DFT results

formula, case, functional, remark, lower limit of log10 of the uptake rate on TiN(100) over that on SiO₂ at 150 °C, lower limit of log10 of the uptake rate on TiN(100) over that on SiO₂ at 250 °C, lower limit of log10 of the uptake rate on TiN(100) over that on SiO₂ at 350 °C, upper bound of the log10 uptake-rate ratio of TiN(100) to SiO₂ at 150 °C, upper bound of the log10 uptake-rate ratio of TiN(100) to SiO₂ at 250 °C, upper bound of the log10 uptake-rate ratio of TiN(100) to SiO₂ at 350 °C
bare TiN(100) versus amorphous SiO2 with 4.1 OH per nm², "initial uptake of tricarbonyl(trimethylenemethane)ruthenium after the inhibitor pyridine (100 Pa; a full layer wherever it stays), precursor at 10 Pa", transition-state theory on optB88-vdW//r²SCAN+rVV10 (no better than guessing on published processes), "r2SCAN+rVV10 missed its lab check on sticking probabilities; first steps on ideal surfaces, not a film's selectivity; one patch of a glass that a learned potential made; the limits are for a further step that takes 1 s or no time; the reference surface relaxed to a lower form; the slab has a lower form; this approach missed its lab check on selectivity; uptake on TiN(100) is rough", -23.0, -21.1, -19.6, -16.1, -11.0, -7.3